First-principles data

Compound, Symmetry, System, Theory, Remark, Result
reaction HCOOH* → COOH* + H* on Rh(111) precovered with 1.3 hfac per nm², -, "1.57 nm² cell, hfac: hexafluoroacetylacetonate", RPBE//rev-vdW-DF2, any barrier to entering the layer is left out, apparent activation energy relative to the gas-phase reactant 0.52 eV
amorphous 4:1:1 indium-gallium-zinc oxide, -, "O atom (bonded to 2 In, 1 Ga and 1 Zn; 3.07 Å from the defect) at an O vacancy holding two H (charge +2; as one H on metal and a hydroxyl; the missing O was bonded to 3 In; nearest metals In at 2.1 Å, In at 2.1 Å, In at 2.2 Å, In at 3.0 Å and In at 3.5 Å)", r2SCAN, "such values missed their lab check; a learned potential made the glass; the structure isn't a minimum in HSE06; the sign means little, as η is near 1", nuclear quadrupole coupling constant C_Q of ¹⁷O 2.74 MHz; quadrupole asymmetry parameter η 0.96
amorphous-phase La2Si2O7, -, "reaction Si-O + H2 → Si-H + H-O of one molecule with one Si-O bond, for a representative 1.63 Å bond between the Si under attack (bound to 4 O) and the leaving-group O (bound to 1 Si and 2 La, at 103° and 134° to the bond)", PBE0-D3(BJ) on r2SCAN+rVV10 geometries, not checked against measurements; a learned potential made the glass; other bonds change too; the search is unsure in glasses with a metal, energy of the unreacted molecule adjacent to the bond vs. the isolated molecule and guest-free glass 0.46 eV
amorphous indium zinc oxide with an atomic In:Zn ratio of 1:2, -, "O atom (neighbours Zn at 1.96 Å (which has 4 O), Zn at 1.99 Å (4 O), In at 2.17 Å (6 O), Zn at 2.21 Å (5 O)), sample 1, generated by quenching, no defect introduced, smeared by 1 eV, energy axis anchored to the peak position measured for ZnO", LAK with a full core hole on r2SCAN geometries, not checked against measurements; a learned potential made the glass, "oxygen K-edge photoabsorption cross section at peak 1 of 4 0.91 Mb; O K-edge absorption cross section at the 2nd of 4 peaks 0.82 Mb; O K-edge NEXAFS cross section at the 3rd of 4 maxima 0.51 Mb; σ_peak (O K-edge, peak 4 of 4) 0.36 Mb"
"Ga_Mg-doped MgZnO2 (Pmc21) at 12.5% site fraction, 2.6×10²¹ Ga/cm³", -, "ordered alloy supercell, periodic charge-neutral doping, pristine r2SCAN lattice constants", r2SCAN, the same calculation in HSE06 missed its lab check, spin-orbit-induced relative change in m*_opt of the undoped host at equivalent rigid-band electron doping 0.0 %
amorphous 1:4:1 indium-gallium-zinc oxide, -, "O atom (bonded to 1 In and 2 Ga; 2.94 Å from the defect) at interstitial H (charge -1; as a hydroxyl; nearest metals Ga at 2.4 Å, Ga at 2.7 Å, In at 2.8 Å, In at 3.0 Å and Ga at 3.1 Å)", r2SCAN, "not checked against measurements; a learned potential made the glass; metals trap two of the electrons, and in HSE06 such forms are almost never as stable as charge +1; without the cell's charged background, about 0.2 eV higher per unit of positive charge; with the core hole its sign may differ", "initial-state ΔBE(O 1s) vs. the O mean in the defect-free film -0.68 eV; O 1s binding energy shift in the initial-state approximation, relative to the same atom without the defect 0.14 eV"
amorphous TiO2, -, "reaction Ti-O + CH3OH → Ti-OCH3 + H-O of one molecule with one Ti-O bond, at one 1.97 Å bond picked as typical, with the attacked Ti bonded to 6 O, and the leaving O to 3 Ti at angles of 102° and 145° to the bond, with the molecule beside it, before it reacts", r2SCAN+rVV10, a learned potential made the glass; other bonds change too, distance between the attacked Ti and the leaving O 1.99 Å; interatomic distance from the attacked Ti center to the O of the reacting molecule 4.57 Å; distance between the O of the molecule and the transferred H 1.09 Å; internuclear distance r from the migrating H to the leaving-group O 5.04 Å
"free-standing GeO2(001) thin film (rutile, P42/mnm, 10 cation layers)", -, "2×2 surface unit cell, area 78 Å², HF adsorbed on both sides, 4 on each", LDA on r2SCAN+rVV10 geometries, not checked against measurements; sensitive to the arrangement of H, size of the vacuum-level shift from one face to the other 0.00 eV
H_i in a-Ga-Zn-O (Ga:Zn = 1:1), -, "162-atom supercell, sample 5", DD-PBE0, "a learned potential made the glass; the activation energy is too high, to judge by measurements", "percolation barrier for migration, referenced to the deepest site, charge +1 1.07 eV"
wurtzite BeO, P63mc, "vacancy of O next to interstitial H, charge -3, C1 symmetry, local vibrational mode: the 3rd highest of 3, a bend or wag of H across its bonds to Be and Be", PBEsol at r2SCAN's lattice, -, "harmonic mode frequency ω (104-site supercell, Brillouin zone sampled at one point) 1149 1/cm"
extra Au atom in amorphous fluorosilicate glass (SiOF) with 7% F, -, "q = +2, EF = Eg/2 above the VBM, average of the lowest-energy sites of all cells", PBEsol on r2SCAN geometries, not checked against measurements; the glass is a bond-switching model, solution energy referenced to bulk Au 7.18 eV; formation energy with μ_Au set to the energy of an isolated Au atom 3.45 eV
TiSi2, Fddd, "nearest-neighbor V_Ti–B_i pair, in a hole beside the vacant site, with a the shortest axis and c the longest", r2SCAN + defect scattering theory, not checked against measurements; another form has nearly the same energy, "average residual resistivity per at.% over crystal directions, dilute limit 35.2 μΩ cm per at.%; specific residual resistivity along the a axis (dilute limit) 34.9 μΩ cm per at.%; b-axis residual resistivity per atomic percent in the dilute limit 32.0 μΩ cm per at.%; c-axis residual resistivity per atomic percent in the dilute limit 38.8 μΩ cm per at.%"
Al2O3/SiO2 gate stack on Si(001), -, O atom (bonded to 2 Si at 1.62 to 1.64 Å with an angle of 157°; 1.6 Å from the defect's centre; 0.1 Å into the Si from the Si/SiO2 interface at the channel's upper face) at a Si dangling bond (backed by two Si and one O) (charge 0; spin moment 1 μB; 0.6 Å into the Si from the Si/SiO2 interface at the channel's upper face) in a stack, HSE06 ΔSCF, atoms' shifts narrowly missed their lab check; one small model of the interface; the mean of any spin-split line, XPS binding-energy shift of O 1s from the same atom's defect-free value -0.09 eV
amorphous In-Ga-Zn oxide (In:Ga:Zn = 3:1:1), -, "O atom (bonded to 2 In, 1 Ga and 1 Zn; to 2 In and 1 Ga without the defect; 3.63 Å from the defect) at interstitial H (charge -1; as a hydroxyl; nearest metals Zn at 2.4 Å, Zn at 2.7 Å, In at 2.7 Å, In at 2.9 Å and In at 2.9 Å)", r2SCAN, "not checked against measurements; a learned potential made the glass; metals trap two of the electrons, and in HSE06 such forms are almost never as stable as charge +1; includes a lasting rearrangement of the glass; without the cell's charged background, about 0.2 eV higher per unit of positive charge; with the core hole its sign may differ", "initial-state ΔBE(O 1s) vs. the O mean in the defect-free film 0.16 eV; O 1s binding energy shift in the initial-state approximation, relative to the same atom without the defect 0.33 eV"
Cu, Fm-3m, "randomly placed Nb atoms on Cu sites, 5.8 per 100 lattice sites", r2SCAN on PBEsol geometries, -, approximate percentage of the projected density of states at EF on Cu atoms 75 %; approximate percentage of the projected density of states at EF on Nb atoms 25 %
the reaction AlCpCl2* → AlCpCl* + Cl* on Al/Cu-terminated η2-CuAl(001) (axes b < c < a), -, -, optB88-vdW//rev-vdW-DF2, this method puts whole depositions too far uphill, reaction energy with each species adsorbed separately 0.41 eV